First-principles data

OH adsorbate on the N/Ti-terminated TiN(100) facet by rev-vdW-DF2 (remark: this method missed its lab check) -> ΔE_f [H2O(g)/H2(g) reference] -0.93 eV
ordered GeSe0.75S0.25 (space group P-1), zirconium replacing germanium, an ordered alloy, on the 2i site with 1 S + 2 Se neighbours at a mean 2.53 Å, with the pure elements as reservoirs by DFT-HSE06 (remark: a lower state may be missing; a hybrid suits this metal reservoir poorly; not checked against measurements) -> formation energy (E_F = E_g/2) -1.79 eV, most stable charge state with the Fermi level at midgap 1 e, charge-state +2 formation energy (E_F at the VB maximum) -3.05 eV, charge-state +1 formation energy (E_F at the VB maximum) -2.52 eV, charge-state 0 formation energy (E_F at the VB maximum) -1.32 eV
oxygen vacancy complexed with NH in the vicinity of the SiO2/InGaZnO4 interface (both amorphous, model 2), 1.3 Å into the amorphous InGaZnO4 from interface 2 by TASK (remark: one site in one model; a metastable level in HSE06; the glass itself may hold the carrier; the same calculation in HSE06 missed its lab check) -> +1/0 trap level above the valence band edge of amorphous InGaZnO4 0.28 eV
Hacac(ads) on Ru(10-15), Hacac: acetylacetone (enol) by rev-vdW-DF2 -> minimum bond length from adsorbed-species oxygen to surface ruthenium 2.05 Å, minimum bond length from adsorbed-species carbon to surface ruthenium 2.14 Å, longest C-C bond length in the adsorbate 1.51 Å, maximum C-O bond length within the adsorbate 1.45 Å
a free-standing (001) film of 6 cation layers cut from monoclinic (P21/c) HfO2, at +1.5% biaxial strain, bare by r²SCAN+rVV10 (remark: not checked against measurements; the k-mesh can miss a band edge) -> average ionization potential of the two surfaces 7.26 eV, E_vac − E_CBM averaged over both faces 3.10 eV, theoretical E_g (counting any surface states) 4.2 eV
gaseous IrCp(CO)(thf), thf: tetrahydrofuran by PBE0-D3(BJ) -> dipole moment μ 4.64 D, HOMO energy, E_HOMO -4.58 eV, theoretical ΔE_HOMO-LUMO 4.02 eV, zero-point vibrational energy 556.2 kJ/mol, standard absolute molar entropy, 298 K 491 J/(mol K), wavenumber of the strongest IR-active mode in the harmonic approximation 2016 cm^-1
interstitial O in a stack of monoclinic HfO2(010) between TiN(001) electrodes with 7.5 extra O per nm², in the electrode's outer plane at interface 2, 9.4×10¹³ per cm² by DFT-PBEsol (remark: one site in one model; the defect moves or rebonds away from this site) -> Bader effective charge of the O atom (negative = electrons gained) -1.23 e
NH2/NH-terminated amorphous Si3N4 (4.3 NH2/nm², 4.3 NH/nm²), bis(ethylcyclopentadienyl)ruthenium adsorbed on a full inhibitor layer of butylamine (bound by BuNH2 → C4H11N*; 1.7 per nm²), less one molecule per cell,, 1.16 nm² cell by transition-state theory on optB88-vdW//r²SCAN+rVV10 (remark: not checked against measurements; one patch of a glass that a learned potential made; the slab has a lower form; with estimated vibrations) -> activation energy for molecular desorption from the Arrhenius equation at 250 °C 1.20 eV, log10 k_des (k_des in s⁻¹) for desorption of the intact molecule at 150 °C 3.9, log10 k_des (k_des in s⁻¹) for desorption of the intact molecule at 250 °C 6.7, log10 k_des (k_des in s⁻¹) for desorption of the intact molecule at 350 °C 8.5
amorphous AlOF, reaction Al* + F* + SiI4(g) → AlI* + SiFI3(g) at a top Al atom (originally bonded to 4 F and 2 O), in a rebuilt form of the surface, 1.39 nm² cell by HSE06-D3(BJ)//r²SCAN+rVV10 (remark: not checked against measurements; one site of one small amorphous model) -> ΔE of ligand uptake -0.33 eV
InGaZnO4 quenched into the amorphous state at 270 K ps⁻¹, O atom (bonded to 2 In, 1 Ga and 1 Zn; 3.55 Å from the defect) at interstitial H (charge +1; as a hydroxyl; nearest metals Zn at 2.5 Å, In at 2.8 Å, In at 2.8 Å, Ga at 3.0 Å and In at 3.1 Å) by HSE06 on r²SCAN geometries (remark: such values missed their lab check; a learned potential made the glass) -> ¹⁷O quadrupole coupling C_Q (eQV_zz/h) 3.41 MHz
amorphous In-Ga-Zn oxide (In:Ga:Zn = 3:1:1), O atom (bonded to 4 In; 2.73 Å from the defect) at an O vacancy holding two H (charge 0; as two H on metals; the missing O was bonded to 3 In; nearest metals In at 2.0 Å, In at 2.2 Å, In at 2.5 Å, Zn at 2.6 Å and In at 3.6 Å) by HSE06 on r²SCAN geometries (remark: such values missed their lab check; a learned potential made the glass) -> ¹⁷O quadrupole coupling C_Q (eQV_zz/h) -2.29 MHz
(100) surface of copper carrying 3.9 Cl per nm² on the terrace, etch step *CuCl + *Cl → CuCl2(g) (the Cu is an adatom, and takes Cl from the terrace), 1.01 nm² cell by RPBE//r²SCAN+rVV10 (remark: not checked against measurements; a higher saddle may lie on the way; the open-shell product is less sure) -> highest overall barrier between any state and a later state, with the desorption step counted 2.12 eV
Mo(cyclo[C(CHCH3)CHCHCHCHCH])(PhEt) adsorbed on Mo(110), PhEt: ethylbenzene by optB88-vdW//rev-vdW-DF2 (remark: the same calculation in rev-vdW-DF2 missed its lab check) -> formation energy (reference species: Mo(s), CH4(g), H2(g)) 11.62 eV
amorphous SiO2 with 4.1 OH per nm², reaction O-H* + O-MoOCl3* → (O)2MoOCl2* + HCl (later ligand exchange; following O-H* + MoOCl4 → O-MoOCl3* + HCl; the grafted Mo is bonded to one O and one OH of the surface), 1.45 nm² cell by r²SCAN+rVV10 (remark: not checked against measurements; one patch of a glass that a learned potential made) -> reaction energy including product desorption 0.70 eV, surface reaction energy excluding product desorption 0.41 eV, energy of desorption of the gaseous product 0.29 eV
F⁻-assisted reaction Si(OSiH3)2(OH)-OSiH3 + H2O (aq, Si-O cleavage, SiO2 cluster model), 3 further explicit waters, etchant at 1 mol/L, associative path by B3LYP-D4/C-PCM (remark: this method missed its lab check) -> Gibbs free energy increase at 25 °C between the two points that define the ωB97M-V barrier 78.4 kJ/mol
amorphous In-Ga-Zn oxide (In:Ga:Zn = 2:2:1), In atom (bonded to 5 O; 3.69 Å from the defect) at interstitial H (charge +1; as a hydroxyl; nearest metals Ga at 2.3 Å, Zn at 2.6 Å, Ga at 2.9 Å, In at 3.1 Å and Ga at 3.2 Å) by DFT-r2SCAN (remark: such values missed their lab check, which had only other elements; a learned potential made the glass; includes a lasting rearrangement of the glass) -> C_Q(¹¹⁵In) 251 MHz, EFG tensor asymmetry 0.69